GaNbC2 [P63mc, hexagonal], +3% (11-20) biaxial strain, out-of-plane dimension fixed by WC => energy relative to the unstrained cell 24.63 meV/atom, mean in-plane stress, positive in tension 9.286 GPa
ZrO2 [P42/nmc], +2.4% biaxial strain in the (001) plane by SevenNet-l3i5 (machine-learned potential) => energy relative to the unstrained cell 22.02 meV/atom, mean in-plane stress, positive in tension 12.24 GPa
delta-MoN [P63mc], -2% uniaxial strain along [0001] by PBE (remark: doubtful) => energy relative to the unstrained cell 7.804 meV/atom
TaNb3P4 [C2], -1% uniaxial strain along [100] by PBEsol => energy relative to the unstrained cell 1.907 meV/atom, uniaxial stress, positive in tension -3.904 GPa